Within rev-vdW-DF2, WGeSi(110) (space group I4mm) (film thickness 4.6 Å) is found to have a workfunction of 4.77 eV.
The (010) surface of MoGe2 (space group Pnma) (3.5 Å film) was studied in DFT-PBE, where its workfunction equals 4.44 eV.
Within RPBE, a film, in (100) orientation, of ordered Ti₀.₅Zr₀.₅ (film thickness ca. 8 Å, Miller–Bravais indices {11-20} in the hexagonal parent, Nb substitution at the outermost Ti positions) is found to have a workfunction of 3.29 eV.
The (10-11) surface of GeSb2Te4 (space group R-3m) (7.3 Å film) was studied in PBE+rVV10L, where its workfunction equals 4.54 eV.
Within AM05, NiCuAl(010) (space group Cm) (film thickness 5.5 Å) is found to have a workfunction of 4.06 eV.
A nanosheet of 1T-platinum diselenide (5L) was studied in DFT-PBE, where its workfunction equals 4.78 eV.
Within r2SCAN+SOC, a film, in (0001) orientation, of ThCd₃ (ca. 10 Å thick) is found to have a workfunction of 3.55 eV.
ordered W₀.₅Mo₀.₅(001) (space group Imma) (film thickness 8.9 Å) was studied in DFT-PBEsol, where its workfunction equals 4.82 eV.
The (11-20) surface of Ti2CN (space group R-3m) (4.5 Å film) was studied in DFT (LDA), where its workfunction equals 4.16 eV.
Cl substituting for Se in a sheet of NbWS₃Se (25% Cl doping) was studied in DFT (LDA) (remark: doubtful), where its workfunction equals 6.01 eV.
Within DFT-r2SCAN, B2 CoFe(110) (space group Pm-3m) (film thickness 12.1 Å) is found to have a workfunction of 4.87 eV.
Within DFT (LDA), Mn₂Fe₃(100) (space group C2/m) (film thickness 10.4 Å) (remark: doubtful) is found to have a workfunction of 4.74 eV.
Within DFT-PBE, Y₂Re₂AlSb(010) (space group Amm2) (film thickness 6.3 Å) is found to have a workfunction of 3.83 eV.
Within DFT-PBEsol, orthorhombic zirconium ruthenium phosphide(001) (film thickness 14.6 Å) is found to have a workfunction of 3.50 eV.
TiMoSi₄(110) (space group F222) (film thickness 6.1 Å) was studied in DFT-PBE, where its workfunction equals 4.25 eV.
Within rev-vdW-DF2, the (11-20) surface of ZrMoN2 (space group P-6m2) (7.5 Å film) is found to have a workfunction of 3.94 eV.
In experiments on ZrN (Fm-3m), the work function is 3.9 eV. Within DFT (LDA), the (10-10) surface of ZrN (space group P63/mmc) (5.5 Å film) is found to have a workfunction of 3.67 eV.
Within DFT-PBE, CoNiGeSi(100) (space group P2₁) (film thickness 13.5 Å) is found to have a workfunction of 4.59 eV.
Within DFT-PBE, Li₂IrGa(110) (space group F-43m) (film thickness 4.2 Å) is found to have a workfunction of 3.43 eV.
Within DFT-PBE, a (110) film of LiAg (about 11 Å thick, with Y for the outermost Li) is found to have a workfunction of 2.98 eV.
Experimentally, Ga (Cmce) has a work function of 4.19 eV. α-gallium(010) (film thickness 11.7 Å) was studied in DFT-r2SCAN, where its workfunction equals 4.57 eV.
Within PBE+D3(BJ), a nanosheet of Cd₂AsI (space group P3m1) (3L) (remark: doubtful) is found to have a workfunction of 4.00 eV.
Within DFT (LDA), CaBe₂Ge₂(100) (space group P4/nmm) (film thickness 5.9 Å) is found to have a workfunction of 4.40 eV.
VRuN(100) (space group I-4m2) (film thickness 4.0 Å) was studied in DFT-r2SCAN, where its workfunction equals 4.22 eV.